Simulation summary

Calculations on SiC2N4(111)/HfS2(0001) with r2SCAN+rVV10 yield a work of separation of 0.67 J/m², a shortest distance across of 2.05 Å and an interface dipole of -0.72 eV.
Calculations on the Nb(110)/TiAl-terminated antiperovskite-structured Ti3AlN(111) interface with r2SCAN+rVV10 yield a work of separation of 4.58 J/m², a work of adhesion (at most twice the metal's surface energy) of 4.58 J/m², a contact angle of 32 degrees and a spacing of 2.30 Å.
Calculations on Cu(001) on Sc-ended ScB2(11−21) (aluminium diboride structure) with r2SCAN+rVV10 yield a work of separation of 3.14 J/m², a work of adhesion (at most twice the metal's surface energy) of 3.14 J/m², a contact angle of 56 degrees and a spacing of 1.29 Å.
Calculations on Pm-3m TiIr3(111) on Fm-3m Pt(111) with r2SCAN+rVV10 yield a work of separation of 5.33 J/m², a shortest distance across of 2.70 Å and a contact potential of -0.85 eV.
Calculations on Pnma GeS(001) on P2/c InNbO4(010) with r2SCAN+rVV10 yield a work of separation of 0.48 J/m², a shortest distance across of 1.97 Å and an interface dipole of 0.08 eV.
With r2SCAN+rVV10, we obtain for Fd-3m LuRh2(111) on P42/mnm TiO2(101) (remark: this method failed a lab check: work of separation) a work of separation of 3.70 J/m².
With r2SCAN+rVV10, we obtain for SrF2(111)/MgAl2C2(0001) a work of separation of 0.33 J/m², a shortest distance across of 1.85 Å and an interface dipole of -1.36 eV.
Calculations on ZnTe(110)/BaS(100) with r2SCAN+rVV10 yield a work of separation of 0.32 J/m², a shortest distance across of 2.35 Å and an interface dipole of 1.34 eV.
With r2SCAN+rVV10, we obtain for Rh(111)/CaGa4O7(100) (remark: this method failed a lab check: work of separation) a work of separation of 2.00 J/m².
With r2SCAN+rVV10, we obtain for P63/mcm Ta5N6(0001) on P63/mmc AlTi4N3(0001) a work of separation of 2.99 J/m², a shortest distance across of 3.00 Å and a contact potential of -0.92 eV.
With r2SCAN+rVV10, we obtain for the Rh(111)/rutile-structured IrO2(101) interface a work of separation of 2.93 J/m², a work of adhesion (at most twice the metal's surface energy) of 2.93 J/m², a contact angle of 84 degrees and a spacing of 1.66 Å.
With r2SCAN+rVV10, we obtain for Co2MnAl(110)/AlInAs2(100) [zincblende (110)] (remark: this method failed a lab check: work of separation) a work of separation of 2.34 J/m².
Calculations on Nd2O3(01-11)/polar orthorhombic ZrO2(100) with r2SCAN+rVV10 yield a work of separation of 1.70 J/m², a shortest distance across of 2.04 Å and an interface dipole of -1.18 eV.
Calculations on In6S7(101)/tetragonal PbTiO3(100) with r2SCAN+rVV10 yield a work of separation of 0.60 J/m², a shortest distance across of 2.16 Å and an interface dipole of 0.65 eV.
With r2SCAN+rVV10, we obtain for P42/mnm V8N(100) on Fdd2 Y3Ge5(001) a work of separation of 3.66 J/m², a shortest distance across of 2.43 Å and a contact potential of 0.51 eV.
Calculations on I4/mcm Mo5Si3(101) on P63/mmc Mg(0001) with r2SCAN+rVV10 yield a work of separation of 2.44 J/m², a shortest distance across of 2.62 Å and a contact potential of 0.74 eV.
With r2SCAN+rVV10, we obtain for Pnma IrSi(101) on Fm-3m Co(111) a work of separation of 4.24 J/m², a shortest distance across of 2.20 Å and a contact potential of 0.08 eV.
With r2SCAN+rVV10, we obtain for a stack of two SiH monolayers a work of separation of 0.127 J/m², a shear stiffness of 16.0 GPa/nm and a gap between the layers' outermost nuclei of 1.345 Å.
With r2SCAN+rVV10, we obtain for rhombohedral GeTe(11-20)/TiO2(101) (I41/amd) a work of separation of 0.32 J/m², a shortest distance across of 2.00 Å and an interface dipole of -0.26 eV.
With r2SCAN+rVV10, we obtain for Bi(0001)/YPt2(100) a work of separation of 1.68 J/m², a shortest distance across of 2.74 Å and a contact potential of 0.14 eV.
Calculations on Cu3Al(100)/ZnV2O6(001) with r2SCAN+rVV10 (remark: this method failed a lab check: work of separation) yield a work of separation of 1.00 J/m².
Calculations on NdB3O6(10-1)/NaYS2(10-14) with r2SCAN+rVV10 yield a work of separation of 0.64 J/m², a shortest distance across of 2.41 Å and an interface dipole of 0.04 eV.
With r2SCAN+rVV10, we obtain for InVO4(010)/Te(10-10) a work of separation of 0.52 J/m², a shortest distance across of 3.06 Å and an interface dipole of 1.69 eV.
Calculations on TbTe(100)/Ba2ZrS4(001) with r2SCAN+rVV10 (remark: this method failed a lab check: work of separation) yield a work of separation of 0.77 J/m².
Calculations on Ba3GeO(010)/AlGaN2(100) [wurtzite (11-20)] with r2SCAN+rVV10 yield a work of separation of 1.26 J/m², a shortest distance across of 1.77 Å and an interface dipole of -1.41 eV.
With r2SCAN+rVV10, we obtain for Fm-3m HfO2(110) on I-42d CuAlTe2(110) a work of separation of 1.20 J/m², a shortest distance across of 1.70 Å and an interface dipole of -2.31 eV.
Calculations on TiSi(001)/hexagonal CdS(11-20) with r2SCAN+rVV10 (remark: this method failed a lab check: work of separation) yield a work of separation of 1.14 J/m².
Calculations on Pm-3m ScPt(110) on P4/mmm CoPt(100) with r2SCAN+rVV10 yield a work of separation of 3.91 J/m², a shortest distance across of 2.59 Å and a contact potential of -1.03 eV.
With r2SCAN+rVV10, we obtain for LaOS(110)/CuSbS2(001) a work of separation of 0.88 J/m², a shortest distance across of 2.71 Å and an interface dipole of -1.19 eV.
Calculations on Cmcm HfSi2(010) on Cmcm KCuO2(010) with r2SCAN+rVV10 (remark: this method failed a lab check: work of separation) yield a work of separation of 3.55 J/m².
Calculations on PtSe2(0001)/RbErS2(10-14) with r2SCAN+rVV10 (remark: this method failed a lab check: work of separation) yield a work of separation of 0.32 J/m².
With r2SCAN+rVV10, we obtain for F-43m ZnSe(110) on Fm-3m SnTe(110) a work of separation of 0.25 J/m², a shortest distance across of 2.77 Å and an interface dipole of 0.32 eV.